Calculated properties

Within rev-vdW-DF2//r2SCAN+rVV10, the etch step (*Ge)GeH(OH)2 + HCl(g) → *GeH + GeHCl(OH)2(g) (HCl breaking the last Ge-Ge back bond) on H-Ge(111) surface with each top Ge atom singly terminated (1.25 nm² supercell) (remark: not checked against measurements) is found to have an adsorption energy before reaction (negative if bound) of -0.37 eV, a reaction energy (from the separated reactants to the separated products) of -0.08 eV, a reaction energy (from the separated reactants to the adsorbed products, before desorption) of -0.31 eV and a desorption energy of the gaseous product of 0.23 eV. A Zn atom (bonded to 4 O at 1.95 to 2.05 Å) (the 3rd highest in coupling of 3 such) in amorphous In-Ga-Zn oxide (In:Ga:Zn = 1:1:4) (defect-free, quenched sample 5) was studied in r2SCAN (remark: such values missed their lab check; a learned potential made the glass), where its quadrupole coupling C_Q of ⁶⁷Zn equals -15.8 MHz and its field-gradient asymmetry η equals 0.81. Interstitial W in Si2CN4 in Aea2 (with chemical potentials relative to the elements of -1.76 eV for W) was studied in r2SCAN with HSE06 band edges (remark: a lower state may be missing; the host itself is unstable; the chemical potentials are unsure; an unsure finite-size correction; not checked against measurements), where its formation energy with Fermi level at valence band top (charge +3) equals 1.54 eV, its formation energy with Fermi level at valence band top (charge +2) equals 1.90 eV and its formation energy with Fermi level at valence band top (charge -3) equals 19.05 eV. Within HSE06, C on Si's site next to C on Si's site in 4H-SiC in P63mc (4H polytype, charge +1, spin 1/2, on the quasi-cubic site of Si and the quasi-cubic site of Si, about C1 symmetry, nucleus: C with 4 C at 1.56 to 1.67 Å, part of the defect, 1.56 Å from the atom with the most spin) is found to have an isotropic ¹³C hyperfine coupling a of -24.6 MHz, an axial ¹³C hyperfine coupling b (A∥ = a + 2b) of 0.63 MHz, a net spin on the atom (in its Voronoi cell) of -0.009 electrons, a net s spin on the atom (in its PAW sphere) of -0.004 electrons and a net p spin on the atom (in its PAW sphere) of -0.015 electrons. Within PBEsol, gold replacing tungsten at the pure edge (1/2)⟨111⟩ dislocation in W in Im-3m, no. 229 (b = 1/2⟨111⟩, ξ ∥ ⟨112⟩, (110) glide plane, defect repeated periodically every 7.7 Å along the line) (remark: the same calculation in r2SCAN missed its lab check) is found to have a binding energy to the dislocation (positive if they attract) of 1.42 eV. A Zn atom (bonded to 4 O; 3.77 Å from the defect) at an O vacancy (charge 0; the missing O was bonded to 1 Ga and 3 Zn; nearest metals Zn at 1.5 Å, Ga at 1.6 Å, Zn at 2.0 Å, Zn at 2.7 Å and Zn at 3.5 Å) in In-Ga-Zn oxide (amorphous, 1:3:6 metal atomic ratio) was studied in HSE06 on r2SCAN geometries (remark: such values missed their lab check; a learned potential made the glass), where its quadrupole coupling C_Q of ⁶⁷Zn equals 25.1 MHz. the gas-phase dissociation Sc(NMe2)2(OH) → Sc(NMe2)(OH) + NMe2 was studied in ωB97M-V//ωB97X-D3(BJ) (remark: not checked against measurements), where its bond dissociation energy at 0 K equals 3.73 eV. Within TASK on r2SCAN geometries, MgZnO2 (Pmc21) with H on 6.25% of the O sites (2.6×10²¹ cm⁻³) (ordered alloy, periodic array of neutral dopants, site beside 2 Mg and 2 Zn, at the undoped r2SCAN lattice, site symmetry m, no spin-orbit coupling) (remark: not checked against measurements; another form is close in energy, and other methods may prefer it) is found to have a band velocity relative to the undoped band's (corrected for the array's band folding, at the Fermi surface) of 0.85, a spectral weight kept by the unfolded band (at the Fermi surface) of 79 %, a share of the band on H (at the Fermi surface) of 1.4 % and a share of the band on the replaced atom before doping (at the Fermi surface) of 3.5 %. Si_Ru in an amorphous Al$_2$O$_3$ stack between Ru(0001) electrodes (at interface 1, in the electrode monolayer next to the oxide, with 1 O–defect and 9 Ru–defect bonds, 10.5×10¹³ cm⁻²) was studied in HSE06 (remark: one site in one model; run without spin), where its Bader charge of the Si atom equals 1.16 e. Within r2SCAN, the $\mathrm{Si_{Ga}}$-$\mathrm{Zn_{Ga}}$ associate in beta-Ga$_2$O$_3$ (charge +1, at a 4-fold site of Ga, C1 symmetry, atom: the defect's Si, with 4 O as neighbours) is found to have a single-atom (Einstein) wavenumber (stiffest axis, with all other atoms held) of 670 cm-1, a single-atom (Einstein) wavenumber (middle axis, with all other atoms held) of 625 cm-1 and a single-atom (Einstein) wavenumber (softest axis, with all other atoms held) of 602 cm-1. Within RPBE, a regular Si-O bond near the interface of amorphous HfO2 on amorphous SiO2 (1.3 Å into the amorphous SiO2 from interface 1, total charge 0, reaction: among the atoms of Si-O + HCl, a step that breaks Cl-H and forms O-H and Si-Cl) (remark: one path at one site in one model; not checked against measurements) is found to have an energy of the initial state relative to the neutral site alone and HCl in the gas of 1.42 eV and an energy of the final state relative to the neutral site alone and HCl in the gas of 3.78 eV. Within r2SCAN, Mg impurity in RhSi in Pnma, no. 62 (element-rich limits at μ$_i$ = μ$_i$(pure element) or where a vacancy formation energy reaches zero, other compounds neglected) (remark: not checked against measurements) is found to have an equilibrium activation energy of diffusion as an interstitial, from its most stable site (Rh-rich) of 3.74 eV and an equilibrium activation energy of diffusion as an interstitial, from its most stable site (Si-rich) of 3.11 eV. Within r2SCAN, InSb (F-43m) with Si on 3.12% of the In sites (4.5×10²⁰ cm⁻³) (periodic array of neutral dopants, at the undoped r2SCAN+rVV10 lattice, no spin-orbit coupling) (remark: the same calculation in HSE06 missed its lab check; the sampled k-points may miss some valleys) is found to have an optical effective mass of the electrons of 0.178 m_e and a unscreened plasma energy of 1.87 eV. Within HSE06, Ti on Hf's site in HfZrO4 in Pc (net spin 1 μB at charge -1 and 2 μB at charge -2) (remark: such energies were too low in their lab check) is found to have a vertical photoionization energy (electron release from charge -2) of 1.46 eV. O_i near the a-Hf$_{0.5}$Zr$_{0.5}$O$_2$/a-SiO$_2$ interface (5.8 Å from interface 2 in a-Hf$_{0.5}$Zr$_{0.5}$O$_2$, bonded to 2 O for q = +2 and to 1 Hf + 2 Zr for q = -2, E$_F$ at the VBM of a-Hf$_{0.5}$Zr$_{0.5}$O$_2$, relative to O$_2$ molecules) was studied in HSE06 (remark: one site in one model; its depth differs with its charge; not checked against measurements), where its formation energy (charge +2) equals -1.49 eV, its formation energy (charge +1) equals -0.05 eV and its formation energy (charge -1) equals 3.36 eV. Within ωB97M-V without VV10//ωB97X-D3(BJ), gaseous SbCl3(py) (name: trichloro(pyridine)antimony) is found to have a dipole moment of 7.79 D. the reaction SiF3* → SiF2* + F* on Mo/Si-terminated tetragonal MoSi2(110) was studied in RPBE//rev-vdW-DF2 (remark: not checked against measurements), where its reaction energy (each species adsorbed separately) equals 0.69 eV. Sc on Al's site next to Ti on Al's site in wurtzite AlN in P63mc (charge -1, spin 1, about Cs symmetry, nucleus: Al with 4 N at 1.81 to 1.91 Å, 3.18 Å from the atom with the most spin, mean of 2 alike) was studied in DD-PBE0 on HSE06 geometries (remark: the isotropic part lacks core polarization), where its isotropic ²⁷Al hyperfine coupling a equals 8.57 MHz and its axial ²⁷Al hyperfine coupling b (A∥ = a + 2b) equals 0.69 MHz. Within rev-vdW-DF2, the reaction H2* → 2 H* on Si-terminated tetragonal WSi2(112) precovered with 4.8 CH per nm² (1.24 nm² surface supercell) (remark: this method missed its lab check on clean surfaces' barriers; the surface itself rearranges; it binds differently on the clean surface) is found to have an energy of the transition state less that on the clean surface, both relative to the gas of -0.03 eV. Within r2SCAN molecular dynamics, the recoil ejection of F from the surface of Si(111), with one H on each top Si atom, then modified (added HF: 5.2 per nm²) (kick along the outward normal to the F atom, which has 1 F-Si bond to the surface and is outermost, 1.15 nm² cell at 0 K, one trajectory after a recoil of 8.741 eV) is found to have a gain in potential energy (at 71.68 fs) of 6.49 eV. the reaction Al(CH3CH(CH2)CH3)3Cl* + NiCl* → Al(CH3CH(CH2)CH3)2Cl* + Ni(CH3CH(CH2)CH3)Cl* on Al-terminated Ni2Al3(10-11) was studied in harmonic transition-state theory on optB88-vdW//rev-vdW-DF2 (remark: the same calculation in rev-vdW-DF2 missed its lab check on barriers; the saddle is only one stage's, and another may be higher; DFT didn't follow the whole path; the saddle is mainly another motion than the bond's breaking), where its log10 of the forward rate constant in s⁻¹ (200 °C, per site at unit coverages) equals 5.2, its log10 of the forward rate constant in s⁻¹ (300 °C, per site at unit coverages) equals 6.5, its log10 of the forward rate constant in s⁻¹ (400 °C, per site at unit coverages) equals 7.4 and its log10 of the backward rate constant in s⁻¹ (300 °C, per site at unit coverages) equals 1.1. F-43m CdTe containing 2.3×10²⁰ cm⁻³ of Al_Cd defects (1.56% of Cd sites) (periodically repeated neutral impurity, at the pure host's r2SCAN+rVV10 lattice constants, SOC not included) was studied in r2SCAN (remark: not checked against measurements), where its band velocity relative to the undoped band's (corrected for the array's band folding, at the Fermi surface) equals 0.99, its spectral weight kept by the unfolded band (at the Fermi surface) equals 94 %, its share of the band on Al (at the Fermi surface) equals 2.0 % and its share of the band on the replaced atom before doping (at the Fermi surface) equals 0.7 %. Within ωB97M-V on a saddle from the learned potential OrbMol-v2, the addition channel of the gas-phase WOF$_4$ + HCOOH reaction leading to W(HCOO)(OH)F$_4$ (remark: not checked against measurements; DFT didn't confirm this saddle) is found to have a transition-state electronic energy relative to the separated reactants (singlet path) of 9.0 kJ/mol. An O atom (bonded to C and Hf, and to Al of the surface) of intact adsorbed Hf(MeCp)2Me(OMe) on amorphous Al2O3 with 7.2 OH per nm² (coverage 0.45 per nm²) was studied in PBEsol ΔSCF on r2SCAN+rVV10 geometries (remark: not checked against measurements; one small patch, and a learned potential made the glass; the surface is metastable, as it has a lower form; a bond of the surface opens), where its core-level O 1s binding-energy shift (relative to O bonded to C and Hf in gaseous Hf(MeCp)2Me(OMe)) equals 0.20 eV.